Calculated properties

compound	space group	theory	result
Zr8O2N3	C2/m, no. 12	DFT-r2SCAN	Drude plasma frequency calculated with r2SCAN 2.74 eV; r2SCAN resistivity of a square wire of width 8 nm at 300 K 75.4 μΩ-cm; r2SCAN electron-phonon resistivity at 77 K in the Ziman approximation 8.44 μΩ-cm; τ_Drude (300 K, r2SCAN) 8.1 fs; r2SCAN relative temperature coefficient of the electron-phonon resistivity, d(ln ρ)/dT, at 300 K 0.408 % per K; resistivity anisotropy ρ_max/ρ_min (r2SCAN) 1.88
Sc5O7	C2/m, no. 12	DFT-r2SCAN	Drude plasma frequency calculated with r2SCAN 2.48 eV; r2SCAN resistivity of a square wire of width 8 nm at 300 K 42.7 μΩ-cm; phonon-limited electrical resistivity at 77 K from the Ziman formula 2.86 μΩ-cm; τ_Drude (300 K, r2SCAN) 14.2 fs; r2SCAN relative temperature coefficient of the electron-phonon resistivity, d(ln ρ)/dT, at 300 K 0.480 % per K; resistivity anisotropy ρ_max/ρ_min (r2SCAN) 6.27
HfZr4O	C2/c	DFT-r2SCAN	Drude plasma frequency calculated with r2SCAN 2.16 eV; r2SCAN resistivity of a square wire of width 8 nm at 300 K 113.4 μΩ-cm; r2SCAN electron-phonon resistivity at 77 K in the Ziman approximation 16.40 μΩ-cm; τ_Drude (300 K, r2SCAN) 10.8 fs; r2SCAN relative temperature coefficient of the electron-phonon resistivity, d(ln ρ)/dT, at 300 K 0.361 % per K; resistivity anisotropy ρ_max/ρ_min (r2SCAN) 2.04
Sr2CaGe2N2	P21/m	DFT-r2SCAN	Drude plasma frequency calculated with r2SCAN 2.37 eV; r2SCAN resistivity of a square wire of width 8 nm at 300 K 16.5 μΩ-cm; r2SCAN electron-phonon resistivity at 77 K in the Ziman approximation 4.14 μΩ-cm; τ_Drude (300 K, r2SCAN) 27.4 fs; r2SCAN relative temperature coefficient of the electron-phonon resistivity, d(ln ρ)/dT, at 300 K 0.401 % per K; ratio of the resistivity along the least conductive direction to that along the most conductive 68.98